TlCuPS3 [P2_1/c], n-type carriers
functional: r2SCAN + SOC
S (600 K, doping 1e+18 cm⁻³): -549 uV/K
S (600 K, doping 1e+19 cm⁻³): -354 uV/K
S (600 K, doping 1e+20 cm⁻³): -185 uV/K
S (600 K, doping 1e+21 cm⁻³): -72 uV/K

Ba(OCN)I [Pnma], n-type carriers
functional: r2SCAN + SOC
S (600 K, doping 1e+18 cm⁻³): -591 uV/K
S (600 K, doping 1e+19 cm⁻³): -394 uV/K
S (600 K, doping 1e+20 cm⁻³): -213 uV/K
S (600 K, doping 1e+21 cm⁻³): -100 uV/K

Ba2Ti6O11N2 [Cm], hole carriers
functional: r2SCAN + SOC
S (600 K, doping 1e+18 cm⁻³): 734 uV/K
S (600 K, doping 1e+19 cm⁻³): 536 uV/K
S (600 K, doping 1e+20 cm⁻³): 336 uV/K
S (600 K, doping 1e+21 cm⁻³): 130 uV/K

CaSeO4 [I41/a], electrons
functional: HSE06 + SOC
S (600 K, doping 1e+18 cm⁻³): -501 uV/K
S (600 K, doping 1e+19 cm⁻³): -305 uV/K
S (600 K, doping 1e+20 cm⁻³): -130 uV/K

ordered Ba0.5Ca0.5Te2 [P4/nbm], n-type carriers
functional: HSE06 + SOC
S (600 K, doping 1e+18 cm⁻³): -715 uV/K
S (600 K, doping 1e+19 cm⁻³): -521 uV/K
S (600 K, doping 1e+20 cm⁻³): -326 uV/K
S (600 K, doping 1e+21 cm⁻³): -153 uV/K

Mg2HfZrN4 [P2/m], electrons
functional: r2SCAN + SOC
S (600 K, doping 1e+18 cm⁻³): -583 uV/K
S (600 K, doping 1e+19 cm⁻³): -386 uV/K
S (600 K, doping 1e+20 cm⁻³): -199 uV/K
S (600 K, doping 1e+21 cm⁻³): -63 uV/K

Ba2PtH6 [Cmce], hole carriers
functional: r2SCAN + SOC
S (600 K, doping 1e+18 cm⁻³): 769 uV/K
S (600 K, doping 1e+19 cm⁻³): 570 uV/K
S (600 K, doping 1e+20 cm⁻³): 371 uV/K
S (600 K, doping 1e+21 cm⁻³): 165 uV/K

SnP2S6 [R3], hole carriers
functional: HSE06 + SOC
S (600 K, doping 1e+18 cm⁻³): 741 uV/K
S (600 K, doping 1e+19 cm⁻³): 543 uV/K
S (600 K, doping 1e+20 cm⁻³): 346 uV/K
S (600 K, doping 1e+21 cm⁻³): 166 uV/K

BaSrTi2O6 (BST50) [I4mm], hole carriers
functional: r2SCAN + SOC
S (600 K, doping 1e+18 cm⁻³): 730 uV/K
S (600 K, doping 1e+19 cm⁻³): 532 uV/K
S (600 K, doping 1e+20 cm⁻³): 336 uV/K
S (600 K, doping 1e+21 cm⁻³): 161 uV/K

CaGe(BO3)2 [R-3], n-type carriers
functional: HSE06 + SOC
S (600 K, doping 1e+18 cm⁻³): -648 uV/K
S (600 K, doping 1e+19 cm⁻³): -450 uV/K
S (600 K, doping 1e+20 cm⁻³): -257 uV/K
S (600 K, doping 1e+21 cm⁻³): -87 uV/K

BaAg2O4 [I41/a], holes
functional: r2SCAN + SOC
remark: The undoped crystal's own electrons and holes change the coefficient by 10 μV/K or more up to 10¹⁹ per cm³ at 900 K, and the second set's often at heavier doping and lower temperature too. Those values hang on the gap, and on giving electrons and holes the same relaxation time. r2SCAN usually makes a gap too narrow. HSE06 gives these bands a gap of 2.45 eV; The holes are so heavy that they may hop rather than move in bands, which the calculation assumes
S (600 K, doping 1e+18 cm⁻³): 865 uV/K
S (600 K, doping 1e+19 cm⁻³): 667 uV/K
S (600 K, doping 1e+20 cm⁻³): 468 uV/K
S (600 K, doping 1e+21 cm⁻³): 271 uV/K

elpasolite CLYC [Fm-3m], n-type carriers
functional: r2SCAN + SOC
S (600 K, doping 1e+18 cm⁻³): -750 uV/K
S (600 K, doping 1e+19 cm⁻³): -552 uV/K
S (600 K, doping 1e+20 cm⁻³): -355 uV/K
S (600 K, doping 1e+21 cm⁻³): -170 uV/K